Calculated properties

NaCl-type BaO (-0.5% (001) biaxial strain) was studied in rigid-ion Morse (force field), where its lowest optical phonon at the zone centre (negative if imaginary) equals 268.5 cm⁻¹. Within DFT (PBEsol), AgCd2AlTe4 (I-42m) (+1.5% biaxial strain in the (001) plane) is found to have a lowest optical phonon at the zone centre (negative if imaginary) of 33.28 cm⁻¹.